DFT results

1. CoMgO2 in P2_1/m: r2SCAN net magnetic moment μ 0.00 Bohr magnetons per atom
2. wurtzite BeSe, (0001) plane strained biaxially by -3%: PBEsol length of lattice vector a 3.511 Å, c-axis lattice parameter 6.036 Å, crystal density 4.536 g cm⁻³, avg. NN distance rNN 2.177 Å, d_min(Be–first shell) 2.177 Å, longest Be–neighbour distance in the first coordination sphere 2.223 Å [observed: unstrained BeSe (sphalerite, F-43m): density 4.315 g/cm³]
3. Cd3Pb2S4Se in Imm2, in the unit cell of Pb2Zn3S4Se: PBEsol directionally averaged hole effective mass (harmonic mean) 0.684 m0
4. MgSiN2 in R-3m: MACE-MPA-0+D3(BJ) (machine-learned potential) heat of formation -1.15 eV/atom
5. Al4PAs3 in Pmm2, +1% biaxial strain in the (001) plane: PET-MAD-S 1.6 (machine-learned potential) energy difference ΔE with respect to the unstrained lattice 1.502 meV atom⁻¹, mean biaxial stress (tension positive) 1.069 GPa
6. MoW2Ge3Si3 in Cm, (001) plane strained biaxially by +1.5%: PBE longest Si–neighbour distance in the first coordination sphere 2.803 Å, relative change in the (001) interplanar spacing -0.534 %
7. PbVS2 in P6_3/mmc, (11-20) plane strained biaxially by -3%: PET-MAD-S 1.6 (machine-learned potential) volume 19.3 Å³/atom
8. ZrSe2 in P-3m1, at a pressure of 3 GPa: r2SCAN+D3(BJ) volume 23.7 Å³/atom